Calculations on (cyclopentadienyl)indium adsorbed on a full inhibitor layer of (dimethylamino)trimethylsilane (bound by SiMe3(NMe2) → SiC5H14N* + ½ H2; 2.0 per nm²), less one molecule per cell, on bare molybdenum(110) (1.54 nm² surface unit cell) with rev-vdW-DF2//r2SCAN+rVV10 (remark: not checked against measurements) yield a molecular adsorption energy (negative if bound) of -2.08 eV.
With rev-vdW-DF2//r2SCAN+rVV10, we obtain for H2O adsorbed on a full inhibitor layer of bis(dimethylamino)dimethylsilane (bound by SiMe2(NMe2)2 → SiC6H17N2* + ½ H2; 1.2 per nm²) on bare platinum(111) (1.67 nm² surface unit cell) (remark: r2SCAN+rVV10 missed its lab check on layers' densities and losses) a molecular adsorption energy (negative if bound) of -0.46 eV.
With optB88-vdW//r2SCAN+rVV10, we obtain for bis(ethylcyclopentadienyl)ruthenium adsorbed on a full inhibitor layer of 1,3-diisopropylimidazol-2-ylidene (bound by IiPr → IiPr*; 1.3 per nm²), less one molecule per cell, on bare copper(111) (1.48 nm² surface unit cell) (remark: not checked against measurements) a molecular adsorption energy (negative if bound) of -1.36 eV.
With rev-vdW-DF2//r2SCAN+rVV10, we obtain for (cyclopentadienyl)trimethoxohafnium adsorbed on a full inhibitor layer of butanethiol (bound by BuSH → C4H9S* + ½ H2; 6.1 per nm²), less one molecule per cell, on bare tungsten(110) (1.48 nm² surface unit cell) (remark: not checked against measurements; the reference layer relaxed to a lower form) a molecular adsorption energy (negative if bound) of -0.64 eV.